crystal; symmetry; system; functional; remark; mean atomic volume [Å3/atom]
Cd4SeTe4Zn; I-4m2, no. 119; -; HSE; -; 32.7
AgNi4Sb; C2/m, no. 12; -; HSE; -; 13.0
BaMn2Sb2; Fmmm; -; PET-OMat-S (machine-learned potential); -; 26.9
MgNi2B2; I4/mmm; -; r2SCAN+rVV10; -; 9.7
CuHfRhSi2; I-4m2, no. 119; -; AM05; -; 14.3
Co3Fe2Pt; P4mm, no. 99; -; GGA-PBEsol; doubtful: it relaxed to a cell whose proportions differ from the given one's by over 8%; 11.6
HfMg2O4; C2/m, no. 12; -; WC; -; 12.8
BrCl2Ti; P1, no. 1; -; rVV10; -; 24.7
CoO2Pd delafossite; -; +1% uniaxial strain along [0001]; r²SCAN; -; 10.3
AgZr5; P4/mmm, no. 123; -; GGA-PBEsol; -; 21.3
Bi4AsPSe3S; Cm; -; HISS; -; 27.1
As3Ga3Se2Te4; P-1, no. 2; -; GGA-PBEsol; -; 23.9